DFT results

compound, symmetry, system, functional, remark, result, lab value
CeKSe4 (100), #125, 9.4 Å thin film, GGA-PBEsol, doubtful, density of states N(E) averaged over approximately EF ± 0.2 eV 1.397 states/eV per atom, -
NiCoAs, #216, -, vdW-DF3-opt1, -, density of states N(E) averaged over approximately EF ± 0.2 eV 0.790 states/eV per atom; mean Fermi velocity ⟨vF⟩ 3.112 10⁵ m/s, -
TiZr2C2 (010), #12, 4.7 Å thin film, HSE12s, -, density of states N(E) averaged over approximately EF ± 0.2 eV 0.613 states/eV per atom, -
NbHf2CN2 (110), #107, 11.2 Å thin film, r2SCAN+D3(BJ)-ATM+SOC, -, density of states N(E) averaged over approximately EF ± 0.2 eV 0.293 states/eV per atom, -
Ru5ZrSc4 (110), #123, 6.8 Å thin film, HISS, -, density of states N(E) averaged over approximately EF ± 0.2 eV 0.661 states/eV per atom, -
HfNbAg, P4/nmm, -, GAM, -, density of states N(E) averaged over approximately EF ± 0.2 eV 0.869 states/eV per atom; Voigt–Reuss–Hill shear modulus 56.21 GPa; Young's modulus E in the Hill approximation 145.6 GPa; c11 175.6 GPa; c12 91.39 GPa; c13 97.74 GPa, -
MoTa3 (100), #51, 4.6 Å thin film, HSE, -, density of states N(E) averaged over approximately EF ± 0.2 eV 0.980 states/eV per atom, -
B19 RhMo, -, -, HSE, -, density of states N(E) averaged over approximately EF ± 0.2 eV 0.628 states/eV per atom; mean Fermi velocity ⟨vF⟩ 6.464 10⁵ m/s, -
Al3Co2RhHf3, -, "(10-10) surface slab, roughly 12 angstroms thick, using the ordered phase's crystallographic axes, outermost hafnium atoms replaced by titanium", HSE, -, density of states N(E) averaged over approximately EF ± 0.2 eV 0.495 states/eV per atom, -
TiHfSi (010), #62, 7.3 Å thin film, optB88-vdW, -, density of states N(E) averaged over approximately EF ± 0.2 eV 1.085 states/eV per atom, -
Sn2GeSi, #6, -, GGA-PBEsol, -, density of states N(E) averaged over approximately EF ± 0.2 eV 0.093 states/eV per atom; Voigt–Reuss–Hill shear modulus 32.68 GPa; Young's modulus E in the Hill approximation 82.07 GPa; Hill-averaged Poisson ratio 0.256; empirical Vickers hardness estimate 4.935 GPa; longitudinal wave speed cL in a polycrystal 4.421 km/s, -
MnCu3Al4, P4/mmm, -, GGA-PBEsol, -, density of states N(E) averaged over approximately EF ± 0.2 eV 0.375 states/eV per atom; spin polarization P close to the Fermi level -38.96 %; Voigt–Reuss–Hill shear modulus 63.63 GPa; Young's modulus E in the Hill approximation 165.8 GPa; c11 189.1 GPa; c12 123.8 GPa, -
LaNiAl4Ge2, R-3m, -, HSE, -, density of states N(E) averaged over approximately EF ± 0.2 eV 0.169 states/eV per atom, -
NbCrTe5, P21/m, "(010) surface, 7.6 Å film", HSE, -, density of states N(E) averaged over approximately EF ± 0.2 eV 0.174 states/eV per atom; spin polarization P close to the Fermi level -4.14 %; maximum site-projected spin moment 3.361 Bohr magnetons, -
HfZrB4, P6/mmm, "(11-20) surface, 4.7 Å film", HISS+SOC, -, density of states N(E) averaged over approximately EF ± 0.2 eV 0.277 states/eV per atom, -
Al3Cu3Ir2 (11-20), #156, 8.3 Å thin film, r²SCAN, -, density of states N(E) averaged over approximately EF ± 0.2 eV 0.387 states/eV per atom, -
GaRhRuTa (100), #119, 4.1 Å thin film, r²SCAN, -, density of states N(E) averaged over approximately EF ± 0.2 eV 0.830 states/eV per atom, -
NbPdSi, Pnma, "(110) surface, 4.9 Å film", HSE, -, density of states N(E) averaged over approximately EF ± 0.2 eV 0.392 states/eV per atom, -
Mg4CuZn, I422, "(100) surface, 16.4 Å film", optB88-vdW, doubtful, density of states N(E) averaged over approximately EF ± 0.2 eV 0.404 states/eV per atom, -
In2AuSc3 (110), #123, 9.4 Å thin film, HSE, doubtful, density of states N(E) averaged over approximately EF ± 0.2 eV 0.613 states/eV per atom, -
RhNbZr2 (110), #123, 9.3 Å thin film, r²SCAN, -, density of states N(E) averaged over approximately EF ± 0.2 eV 0.966 states/eV per atom, -
CsCl-type CuBe (110), -, 20.7 Å thin film, HSE, -, density of states N(E) averaged over approximately EF ± 0.2 eV 0.209 states/eV per atom, -
Pt3Co, #47, -, GGA-PBEsol, -, density of states N(E) averaged over approximately EF ± 0.2 eV 1.220 states/eV per atom; mean Fermi velocity ⟨vF⟩ 3.256 10⁵ m/s; spin polarization P close to the Fermi level -18.79 %; maximum site-projected spin moment 1.978 Bohr magnetons, "Pt3Co (L1_2 ordered, Pm-3m): ordered moment 1.64 μB (for Co, bulk, chemically ordered, polarized neutron scattering)"
Cu2Co (11-20), #187, 6.2 Å thin film, HSEsol, -, density of states N(E) averaged over approximately EF ± 0.2 eV 0.233 states/eV per atom; spin polarization P close to the Fermi level -13.61 %; maximum site-projected spin moment 2.141 Bohr magnetons, -
SrLaCo, Cmcm, -, r2SCAN+SOC, -, density of states N(E) averaged over approximately EF ± 0.2 eV 1.063 states/eV per atom, -
AgCu7, -, "(100) film, about 7 Å thick", GGA-PBEsol, -, density of states N(E) averaged over approximately EF ± 0.2 eV 0.332 states/eV per atom, -
Te, Pm-3m, -, GGA-PBEsol, -, density of states N(E) averaged over approximately EF ± 0.2 eV 0.547 states/eV per atom; mean Fermi velocity ⟨vF⟩ 16.11 10⁵ m/s, -
IrFeCaP2 (100), #119, 7.8 Å thin film, GGA-PBEsol, -, density of states N(E) averaged over approximately EF ± 0.2 eV 0.668 states/eV per atom, -
LaIrIn2, Cmcm, "(001) surface, 12.2 Å film", HSE, -, density of states N(E) averaged over approximately EF ± 0.2 eV 0.493 states/eV per atom, -
PdY2Ge (010), #38, 11.6 Å thin film, r²SCAN, -, density of states N(E) averaged over approximately EF ± 0.2 eV 0.649 states/eV per atom, -
HfAsP (100), #129, 14.3 Å thin film, HSE, -, density of states N(E) averaged over approximately EF ± 0.2 eV 0.223 states/eV per atom, -
NiTiSc, #189, -, DFT-LDA, -, density of states N(E) averaged over approximately EF ± 0.2 eV 0.764 states/eV per atom, -